Within r2SCAN ΔSCF on r2SCAN+rVV10 geometries, a surface Ti atom (bonded to 5 O, and to O of the adsorbate; 0.7 Å below the adsorbate-free surface's top heavy atom) beside intact adsorbed HCOOH on TiO2(101) (anatase, clean surface) (coverage 0.86 per nm²) (remark: less sure for a transition metal in a compound) is found to have a Ti 2p3/2 CLS relative to the substrate component of 0.14 eV, an initial-state contribution to the Ti 2p3/2 core-level shift relative to the substrate peak of -0.05 eV and a relaxation contribution to the Ti 2p3/2 chemical shift with respect to the substrate peak of 0.19 eV. o-Hf0.5Zr0.5O2 (Pca2₁, polar) ((111) film at +1% biaxial strain, one quasi-random Hf16Zr16O64 cell, single domain, axis 1 the long one and 3 along the polarization as counted from fluorite) was studied in DFT-LDA (remark: not checked against measurements), where its stiffness coefficient C11 equals 393 GPa, its stiffness coefficient C22 equals 400 GPa, its stiffness coefficient C33 equals 386 GPa, its stiffness coefficient C23 equals 131 GPa, its stiffness coefficient C13 equals 121 GPa and its stiffness coefficient C12 equals 154 GPa.